With PBEsol on HSE06 geometries, we obtain for Ge on Al's site next to a vacancy of Al in alpha-Al2O3 (R-3c) (charge +1, spin 3/2, about C3 symmetry, nucleus: Al with 6 O at 1.84 to 1.99 Å, 1.87 Å from the atom with the most spin, mean of 3 alike) (remark: a state with opposed spins is lower; the ground state is unsure) a ²⁷Al nuclear quadrupole coupling constant (NQCC) of -1.77 MHz and a spin-up minus spin-down electron count in the atom's Voronoi cell of -0.003 electrons.